Computed values

When BaAuZnGe$_{2}$ [I$\bar{4}$m2] is calculated with r2SCAN, the electronic density of states at the Fermi level N(E$_{F}$) is 0.29 per eV per atom.
We ran r2SCAN on Ni$_{3}$Au$_{2}$Ga$_{8}$ [Cmmm] and found that its electronic density of states at the Fermi level N(E$_{F}$) is 0.34 per eV per atom.
When La2Al2Si [Cmcm] is calculated with r2SCAN, the electronic density of states at the Fermi level N(E$_{F}$) is 0.40 per eV per atom.
We ran r2SCAN on Ir6Zn5Ge [Cmmm] and found that its electronic density of states at the Fermi level N(E$_{F}$) is 0.30 per eV per atom.
We ran r2SCAN on ScCo$_{2}$GeC [Cmcm] and found that its electronic density of states at the Fermi level N(E$_{F}$) is 0.32 per eV per atom.
We ran r2SCAN on RhAuZn6 [Fmmm] and found that its electronic density of states at the Fermi level N(E$_{F}$) is 0.33 per eV per atom.
When Gd$_{3}$Ag$_{3}$Ge$_{2}$Si [P$\bar{6}$2m] is calculated with r2SCAN, the electronic density of states at the Fermi level N(E$_{F}$) is 0.082 per eV per atom.
When Hf$_{3}$Zn$_{5}$ [Cmcm] is calculated with r2SCAN, the electronic density of states at the Fermi level N(E$_{F}$) is 0.51 per eV per atom.